{"compound": "interstitial N atom beneath the Ir(111) surface", "system": "most stable subsurface site at depths of 2.15 to 4.3 Å, 1.7 N per nm²", "method": "BEEF-vdW on rescaled rev-vdW-DF2 geometries", "remark": "the same calculation in rev-vdW-DF2 missed its lab check on pure metals", "E_abs = E(host + N) − E(host) − [E(NH3, gas) − 3/2 E(H2, gas)] [eV]": 3.75, "energy relative to the N adatom [eV]": 3.02}
{"compound": "interstitial H atom beneath the Nb(110) surface", "system": "H areal density 1.6 nm⁻², energetically preferred site in the top 2.15 Å of the solid", "method": "RPBE on rescaled rev-vdW-DF2 geometries", "remark": "the same calculation in rev-vdW-DF2 missed its lab check on pure metals", "absorption energy of H relative to ½ H2(g) (negative = exothermic) [eV]": -0.10, "energy relative to the H adatom [eV]": 0.70}
{"compound": "interstitial B atom beneath the Pt(111) surface", "system": "B areal density 2.1 nm⁻², energetically preferred site in the top 2.15 Å of the solid", "method": "BEEF-vdW on rescaled rev-vdW-DF2 geometries", "remark": "the same calculation in rev-vdW-DF2 missed its lab check on pure metals", "E_abs = E(host + B) − E(host) − [E(BH3, gas) − 3/2 E(H2, gas)] [eV]": -1.98, "energy relative to the B adatom [eV]": -0.62}
{"compound": "interstitial H in the subsurface of Si-terminated C54-TiSi2(111)", "system": "axes a < b < c, 1.5 H atoms/nm², most stable site up to 2.15 Å deep", "method": "rev-vdW-DF2", "remark": "this method missed its lab check on pure metals; the clean surface is partly reconstructed", "absorption energy of H relative to ½ H2(g) (negative = exothermic) [eV]": 0.42, "energy relative to the H adatom [eV]": 0.70}
{"compound": "interstitial N in the subsurface of Si-terminated ZrSi2(021)", "system": "axes c < a < b, 1.6 N atoms/nm², most stable site 2.58 to 5.16 Å deep", "method": "BEEF-vdW on rescaled rev-vdW-DF2 geometries", "remark": "the same calculation in rev-vdW-DF2 missed its lab check on pure metals", "E_abs = E(host + N) − E(host) − [E(NH3, gas) − 3/2 E(H2, gas)] [eV]": 2.13, "energy relative to the N adatom [eV]": 2.27}
{"compound": "interstitial S in the subsurface of Si-terminated CoSi2(111)", "system": "most stable subsurface site at depths of 2.58 to 5.16 Å, 2.0 S per nm²", "method": "RPBE on rescaled rev-vdW-DF2 geometries", "remark": "the same calculation in rev-vdW-DF2 missed its lab check on pure metals; the thin clean slab is slightly more stable with its upper planes slid; metastable, as a structure with a displaced host atom lies over 1 eV lower", "absorption energy (μ_S = E(H2S) − E(H2), gas-phase references, exothermic negative) [eV]": 3.55, "energy relative to the S adatom [eV]": 4.24}
{"compound": "subsurface interstitial P under the Rh(110) surface", "system": "1.6 P atoms/nm², most stable site 2.15 to 4.3 Å deep", "method": "BEEF-vdW on rescaled rev-vdW-DF2 geometries", "remark": "the same calculation in rev-vdW-DF2 missed its lab check on pure metals; metastable, as a structure with a displaced host atom lies lower", "E_abs = E(host + P) − E(host) − [E(PH3, gas) − 3/2 E(H2, gas)] [eV]": 0.59, "energy relative to the P adatom [eV]": 3.02}
{"compound": "subsurface C_i beneath Al/Rh-terminated RhAl(110)", "system": "C areal density 1.3 nm⁻², energetically preferred site in the top 2.15 Å of the solid", "method": "r2SCAN+rVV10 on rescaled rev-vdW-DF2 geometries", "remark": "the same calculation in rev-vdW-DF2 missed its lab check on pure metals", "energy of absorption of carbon with respect to gaseous CH4 minus 2 H2 (negative when exothermic) [eV]": 4.21, "energy relative to the C adatom [eV]": 1.00}
{"compound": "C in a subsurface interstitial site of stepped Mo(321)", "system": "most stable subsurface site at depths of 2.15 to 4.3 Å, 1.8 C per nm²", "method": "BEEF-vdW on rescaled rev-vdW-DF2 geometries", "remark": "the same calculation in rev-vdW-DF2 missed its lab check on pure metals", "energy of absorption of carbon with respect to gaseous CH4 minus 2 H2 (negative when exothermic) [eV]": 2.36, "energy relative to the C adatom [eV]": 1.27}
{"compound": "subsurface Cl_i in WSi2(112) (tetragonal, Si termination)", "system": "most stable subsurface site at depths of 2.15 to 4.3 Å, 1.2 Cl per nm²", "method": "RPBE on rescaled rev-vdW-DF2 geometries", "remark": "the same calculation in rev-vdW-DF2 missed its lab check on pure metals; metastable, as a structure with a displaced host atom lies lower", "absorption energy E_abs of Cl referenced to HCl(g) − 1/2 H2(g) (negative when exothermic) [eV]": 8.61, "energy relative to the Cl adatom [eV]": 9.92}
{"compound": "interstitial N atom beneath the Al(111) surface", "system": "N areal density 2.0 nm⁻², energetically preferred site in the top 2.15 Å of the solid", "method": "r2SCAN+rVV10 on rescaled rev-vdW-DF2 geometries", "remark": "the same calculation in rev-vdW-DF2 missed its lab check on pure metals", "E_abs = E(host + N) − E(host) − [E(NH3, gas) − 3/2 E(H2, gas)] [eV]": -0.11, "energy relative to the N adatom [eV]": 0.16}
{"compound": "interstitial C in the subsurface of Si-terminated IrSi(011)", "system": "axes b < a < c, 1.3 C atoms/nm², most stable site up to 2.15 Å deep", "method": "RPBE on rescaled rev-vdW-DF2 geometries", "remark": "the same calculation in rev-vdW-DF2 missed its lab check on pure metals; a whole plane shifted sideways, so it may depend on the slab's size", "energy of absorption of carbon with respect to gaseous CH4 minus 2 H2 (negative when exothermic) [eV]": 3.75, "energy relative to the C adatom [eV]": 0.71}
{"compound": "subsurface interstitial N under the Si-terminated hexagonal MoSi2(10-11) surface", "system": "N areal density 1.4 nm⁻², energetically preferred site in the top 2.15 Å of the solid", "method": "BEEF-vdW on rescaled rev-vdW-DF2 geometries", "remark": "the same calculation in rev-vdW-DF2 missed its lab check on pure metals", "E_abs = E(host + N) − E(host) − [E(NH3, gas) − 3/2 E(H2, gas)] [eV]": 1.59, "energy relative to the N adatom [eV]": 1.15}
{"compound": "subsurface interstitial P under the Ni-terminated δ-Ni2Si(100) surface", "system": "axes b < a < c, 1.9 P atoms/nm², most stable site up to 2.15 Å deep", "method": "r2SCAN+rVV10 on rescaled rev-vdW-DF2 geometries", "remark": "the same calculation in rev-vdW-DF2 missed its lab check on pure metals; the clean slab may be magnetic; a host atom moved far off its site", "E_abs = E(host + P) − E(host) − [E(PH3, gas) − 3/2 E(H2, gas)] [eV]": -0.37}
{"compound": "interstitial C in the subsurface of Si-terminated NbSi2(10-12)", "system": "most stable subsurface site at depths of 2.15 to 4.3 Å, 1.0 C per nm²", "method": "RPBE on rescaled rev-vdW-DF2 geometries", "remark": "the same calculation in rev-vdW-DF2 missed its lab check on pure metals", "energy of absorption of carbon with respect to gaseous CH4 minus 2 H2 (negative when exothermic) [eV]": 3.86, "energy relative to the C adatom [eV]": 1.66}
{"compound": "interstitial N atom beneath the Cu(100) surface", "system": "N areal density 1.7 nm⁻², energetically preferred site in the top 2.15 Å of the solid", "method": "BEEF-vdW on rescaled rev-vdW-DF2 geometries", "remark": "the same calculation in rev-vdW-DF2 missed its lab check on pure metals", "E_abs = E(host + N) − E(host) − [E(NH3, gas) − 3/2 E(H2, gas)] [eV]": 3.25, "energy relative to the N adatom [eV]": 1.60}
{"compound": "subsurface interstitial N under the W(110) surface", "system": "1.8 N atoms/nm², most stable site up to 2.15 Å deep", "method": "BEEF-vdW on rescaled rev-vdW-DF2 geometries", "remark": "the same calculation in rev-vdW-DF2 missed its lab check on pure metals", "E_abs = E(host + N) − E(host) − [E(NH3, gas) − 3/2 E(H2, gas)] [eV]": 1.67, "energy relative to the N adatom [eV]": 2.68}
{"compound": "subsurface S_i beneath Al/Ir-terminated IrAl(110)", "system": "most stable subsurface site at depths of 2.15 to 4.3 Å, 2.0 S per nm²", "method": "BEEF-vdW on rescaled rev-vdW-DF2 geometries", "remark": "the same calculation in rev-vdW-DF2 missed its lab check on pure metals; a whole plane shifted sideways, so it may depend on the slab's size", "absorption energy (μ_S = E(H2S) − E(H2), gas-phase references, exothermic negative) [eV]": 5.40, "energy relative to the S adatom [eV]": 6.79}
{"compound": "subsurface interstitial P under the Al-terminated γ-TiAl(110) surface", "system": "indices of the four-atom cell, 1.5 P atoms/nm², most stable site up to 2.15 Å deep", "method": "rev-vdW-DF2", "remark": "this method missed its lab check on pure metals", "E_abs = E(host + P) − E(host) − [E(PH3, gas) − 3/2 E(H2, gas)] [eV]": 0.12, "energy relative to the P adatom [eV]": 1.63}
{"compound": "subsurface C_i beneath Al/Ni-terminated NiAl(110)", "system": "most stable subsurface site at depths of 2.15 to 4.3 Å, 1.4 C per nm²", "method": "rev-vdW-DF2", "remark": "this method missed its lab check on pure metals; a whole plane shifted sideways, so it may depend on the slab's size", "energy of absorption of carbon with respect to gaseous CH4 minus 2 H2 (negative when exothermic) [eV]": 3.71, "energy relative to the C adatom [eV]": 1.67}
{"compound": "subsurface interstitial P under the Si-terminated MnP-type RhSi(011) surface", "system": "axes b < a < c, 1.3 P atoms/nm², most stable site 2.15 to 4.3 Å deep", "method": "RPBE on rescaled rev-vdW-DF2 geometries", "remark": "the same calculation in rev-vdW-DF2 missed its lab check on pure metals; a whole plane shifted sideways, so it may depend on the slab's size; metastable, as a structure with a displaced host atom lies lower", "E_abs = E(host + P) − E(host) − [E(PH3, gas) − 3/2 E(H2, gas)] [eV]": 2.42, "energy relative to the P adatom [eV]": 3.00}
{"compound": "subsurface interstitial O under the stepped Ru(10-15) surface", "system": "1.0 O atoms/nm², most stable site up to 2.15 Å deep", "method": "BEEF-vdW on rescaled rev-vdW-DF2 geometries", "remark": "the same calculation in rev-vdW-DF2 missed its lab check on pure metals", "absorption energy (μ_O = E(H2O) − E(H2), gas-phase references, exothermic negative) [eV]": 2.20, "energy relative to the O adatom [eV]": 2.88}
{"compound": "subsurface interstitial C under the Si-terminated Mo3Si(110) surface", "system": "1.5 C atoms/nm², most stable site 2.15 to 4.3 Å deep", "method": "r2SCAN+rVV10 on rescaled rev-vdW-DF2 geometries", "remark": "the same calculation in rev-vdW-DF2 missed its lab check on pure metals", "energy of absorption of carbon with respect to gaseous CH4 minus 2 H2 (negative when exothermic) [eV]": 4.20, "energy relative to the C adatom [eV]": 1.56}
{"compound": "subsurface interstitial N under the Ta(110) surface", "system": "1.6 N atoms/nm², most stable site 2.15 to 4.3 Å deep", "method": "RPBE on rescaled rev-vdW-DF2 geometries", "remark": "the same calculation in rev-vdW-DF2 missed its lab check on pure metals", "E_abs = E(host + N) − E(host) − [E(NH3, gas) − 3/2 E(H2, gas)] [eV]": -1.31, "energy relative to the N adatom [eV]": 0.42}